According to DFT (r2SCAN), CaSe2 in I4/mcm has a mean Bader charge (Ca) of 1.50 e and a mean Bader charge (Se) of -0.75 e. According to DFT (r2SCAN), GaSc2Y in Cmcm has a mean Bader charge (Y) of 1.03 e, a mean Bader charge (Sc) of 0.73 e and a mean Bader charge (Ga) of -2.49 e. At the DFT (r2SCAN) level, CaIrGe2 in Cmcm shows a mean Bader charge (Ca) of 1.44 e, a mean Bader charge (Ir) of -1.30 e and a mean Bader charge (Ge) of -0.07 e. At the DFT (r2SCAN) level, AgCsO8Ru2 in R-3 shows a mean Bader charge (Cs) of 0.91 e, a mean Bader charge (Ag) of 1.00 e, a mean Bader charge (Ru) of 2.21 e and a mean Bader charge (O) of -0.79 e. According to DFT (r2SCAN), LaLi2NpO2Se2 in P4mm has a mean Bader charge (Li) of 0.87 e, a mean Bader charge (La) of 2.05 e, a mean Bader charge (Np) of 2.04 e, a mean Bader charge (O) of -1.34 e and a mean Bader charge (Se) of -1.57 e. According to r2SCAN+rVV10, C12H10CdN6O3 in P-1 has a mean Bader charge (Cd) of 1.33 e, a mean Bader charge (C) of 0.40 e, a mean Bader charge (O) of -1.26 e, a mean Bader charge (N) of -0.74 e and a mean Bader charge (H) of 0.21 e. At the r2SCAN+U+rVV10 level, Cl6CsCuTl in C2 shows a mean Bader charge (Cs) of 0.90 e, a mean Bader charge (Tl) of 1.40 e, a mean Bader charge (Cu) of 1.03 e and a mean Bader charge (Cl) of -0.56 e. At the DFT (r2SCAN) level, AuHfZr in I4mm shows a mean Bader charge (Au) of -1.54 e. According to r2SCAN+rVV10, AgI6K2Rb3 in C2/m has a mean Bader charge (Rb) of 0.81 e, a mean Bader charge (K) of 0.82 e, a mean Bader charge (Ag) of 0.46 e and a mean Bader charge (I) of -0.76 e. At the r2SCAN+U level, CaMn2(P2O7)2 in P1 shows a mean Bader charge (Ca) of 1.68 e, a mean Bader charge (Mn) of 1.97 e, a mean Bader charge (P) of 3.89 e and a mean Bader charge (O) of -1.51 e. According to DFT (r2SCAN), ordered ScPtIn0.5Ga1.5 in Cm has a mean Bader charge (Sc) of 1.61 e, a mean Bader charge (Pt) of -1.74 e, a mean Bader charge (In) of 0.08 e and a mean Bader charge (Ga) of 0.06 e. According to DFT (r2SCAN), BiF5Hg in C2/c has a mean Bader charge (Bi) of 2.26 e, a mean Bader charge (Hg) of 1.37 e and a mean Bader charge (F) of -0.73 e.